{"formula": "(001)-oriented Sc2N surface", "sg": "I41/amd", "case": "7.1 Å thin film", "xc": "PET-OMAD-S (machine-learned potential)", "surface energy γ [J/m^2]": 1.20}
{"formula": "(110)-oriented MoAs2 surface", "sg": "C2/m", "case": "12.1 Å thin film", "xc": "PET-OMat-S (machine-learned potential)", "surface energy γ [J/m^2]": 1.03}
{"formula": "(110)-oriented Sc5CoAg4 surface", "sg": "P4/mmm", "case": "4.6 Å thin film", "xc": "PBEsol+SOC", "remark": "doubtful: it includes the strain energy of another functional's geometry", "surface energy γ [J/m^2]": 1.24}
{"formula": "(001)-oriented Bi3GaO6 surface", "sg": "P21/c", "case": "4.1 Å thin film", "xc": "HISS+SOC", "remark": "doubtful: it includes the strain energy of another functional's geometry", "surface energy γ [J/m^2]": 0.62}
{"formula": "(110)-oriented ordered Hf2.5Zr0.5Co2 surface", "sg": "P4/mmm", "case": "4.4 Å thin film", "xc": "PET-OMat-S (machine-learned potential)", "surface energy γ [J/m^2]": 1.42}
{"formula": "Y3Se2S2", "sg": "C2/m", "case": "(001) surface, 6.8 Å film", "xc": "BEEF-vdW", "remark": "doubtful: it includes the strain energy of another functional's geometry", "surface energy γ [J/m^2]": 0.53}
{"formula": "(100)-oriented SrMg2AuGa surface", "sg": "I4mm", "case": "4.4 Å thin film", "xc": "DFT-r2SCAN", "surface energy γ [J/m^2]": 0.85}
{"formula": "(010)-oriented NiCu2Sn4 surface", "sg": "C2/m", "case": "6.2 Å thin film", "xc": "MACE-MPA-0 (machine-learned potential)", "surface energy γ [J/m^2]": 0.72}
{"formula": "(101)-oriented Sc5PtAu4 surface", "sg": "P4/mmm", "case": "9.9 Å thin film", "xc": "HSE03", "remark": "doubtful: it includes the strain energy of another functional's geometry", "surface energy γ [J/m^2]": 1.51}
{"formula": "(010)-oriented CsRb2LaF6 surface", "sg": "C2/m", "case": "14.0 Å thin film", "xc": "PET-MAD-S 1.6 (machine-learned potential)", "surface energy γ [J/m^2]": 0.21}
{"formula": "(001)-oriented NbRuP surface", "sg": "Pnma", "case": "3.6 Å thin film", "xc": "HSEsol", "remark": "doubtful: it includes the strain energy of another functional's geometry", "surface energy γ [J/m^2]": 2.89}
{"formula": "(11-20)-oriented CePdP surface", "sg": "P63/mmc", "case": "6.2 Å thin film", "xc": "DFT-PBEsol", "surface energy γ [J/m^2]": 1.52}